{"compound": "amorphous GaZnO_x (Ga/Zn = 5/1)", "system": "Ga atom (bonded to 4 O; 3.57 Å from the defect) at interstitial H (charge -1; as H on metal; nearest metals Ga at 1.7 Å, Ga at 1.8 Å, Ga at 2.8 Å, Ga at 3.0 Å and Ga at 3.6 Å)", "method": "r²SCAN", "remark": "such values missed their lab check; a learned potential made the glass; usually not the lowest form at this charge; includes a lasting rearrangement of the glass", "⁷¹Ga quadrupolar coupling constant C_Q [MHz]": -19.7, "electric field gradient asymmetry parameter": 0.73}
{"compound": "amorphous InGaO_x (In/Ga = 1/5)", "system": "Ga atom (bonded to 6 O at 1.94 to 2.15 Å), defect-free, quenched sample 7", "method": "r²SCAN", "remark": "such values missed their lab check; a learned potential made the glass", "⁷¹Ga quadrupolar coupling constant C_Q [MHz]": 10.5, "electric field gradient asymmetry parameter": 0.77}